Simulation summary

Compound  Case  Theory  Nearest-neighbour Pt–F distance, charge state +4 [angstrom]  Nearest-neighbour Pt–F distance, charge state +3 [angstrom]  Nearest-neighbour Pt–F distance, charge state +2 [angstrom]  Nearest-neighbour Pt–F distance, charge state +1 [angstrom]  Nearest-neighbour Pt–F distance, charge state 0 [angstrom]  Nearest-neighbour Pt–Mg distance, charge state -2 [angstrom]
tetragonal magnesium difluoride  point defect Pt_i  HSE  1.91  1.94  1.93  2.00  1.98  2.41